Calculated properties

Formula & Symmetry & Functional & Result \\
\hline
MnFeAl2 & Pmmm, orthorhombic & r2SCAN & ρλ figure of merit along the worst transport axis 25.2 ×10⁻¹⁶ Ω m² \\
Y3NiSn3 & C2/m, monoclinic & r2SCAN & ρλ figure of merit along the worst transport axis 39.1 ×10⁻¹⁶ Ω m² \\
V2RuN & P63/mmc & r2SCAN & ρλ figure of merit along the worst transport axis 10.7 ×10⁻¹⁶ Ω m² \\
Ti3Mn2Al & P4/mmm & r2SCAN & ρλ figure of merit along the worst transport axis 54.5 ×10⁻¹⁶ Ω m² \\
Sc2AgS & Cmcm, orthorhombic & r2SCAN & ρλ figure of merit along the worst transport axis 51.3 ×10⁻¹⁶ Ω m² \\
SrLaAu2 & P4/mmm, tetragonal & r2SCAN & ρλ figure of merit along the worst transport axis 11.0 ×10⁻¹⁶ Ω m² \\
Lu3Pd2Ga9 & Immm & r2SCAN & ρλ figure of merit along the worst transport axis 43.2 ×10⁻¹⁶ Ω m² \\
PtRhTe4 & P2/m, monoclinic & r2SCAN+rVV10 & ρλ figure of merit along the worst transport axis 34.6 ×10⁻¹⁶ Ω m² \\
Mg3InGa3 & C2/m & r2SCAN & ρλ figure of merit along the worst transport axis 24.4 ×10⁻¹⁶ Ω m² \\
LaFeB & P4/nmm & r2SCAN+rVV10 & ρλ figure of merit along the worst transport axis 323 ×10⁻¹⁶ Ω m² \\
La4NiSb & P21/m, monoclinic & r2SCAN & ρλ figure of merit along the worst transport axis 94.0 ×10⁻¹⁶ Ω m² \\
Y8Sn5Bi & I-4, tetragonal & r2SCAN & ρλ figure of merit along the worst transport axis 55.8 ×10⁻¹⁶ Ω m²; spin polarization of the current 81 % \\
ordered HfTa0.5Nb0.5Ge & Immm, orthorhombic & r2SCAN & ρλ figure of merit along the worst transport axis 19.1 ×10⁻¹⁶ Ω m² \\
Cu2GaSeS2 & Cc, monoclinic & r2SCAN & ρλ figure of merit along the worst transport axis 31.2 ×10⁻¹⁶ Ω m² \\
Rh2AsO6 & Pnnm, orthorhombic & r2SCAN & ρλ figure of merit along the worst transport axis 63.6 ×10⁻¹⁶ Ω m²; spin polarization of the current -100 % \\
Hf3Zr3CoGa2 & P-62m & r2SCAN & ρλ figure of merit along the worst transport axis 23.0 ×10⁻¹⁶ Ω m²; spin polarization of the current 16 % \\
DyPtGe & Pnma, orthorhombic & r2SCAN & ρλ figure of merit along the worst transport axis 25.9 ×10⁻¹⁶ Ω m² \\
Zr3CoGa & C2/m, monoclinic & r2SCAN & ρλ figure of merit along the worst transport axis 25.2 ×10⁻¹⁶ Ω m² \\
Y4Ni3FeO12 & P-1, triclinic & r2SCAN+U & ρλ figure of merit along the worst transport axis 87.6 ×10⁻¹⁶ Ω m²; spin polarization of the current 100 % \\
Zr4TcZn3 & P4/mmm, tetragonal & r2SCAN & ρλ figure of merit along the worst transport axis 43.5 ×10⁻¹⁶ Ω m² \\
Pd2AuAl2 & P4/mbm, tetragonal & r2SCAN & ρλ figure of merit along the worst transport axis 17.6 ×10⁻¹⁶ Ω m² \\
Ba4Pd4Ga & P42/n, tetragonal & r2SCAN & ρλ figure of merit along the worst transport axis 37.3 ×10⁻¹⁶ Ω m² \\
La4AuGaN & Cmcm, orthorhombic & r2SCAN & ρλ figure of merit along the worst transport axis 107 ×10⁻¹⁶ Ω m² \\
Y3Cu2Sn4 & C2/m, monoclinic & r2SCAN & ρλ figure of merit along the worst transport axis 43.8 ×10⁻¹⁶ Ω m² \\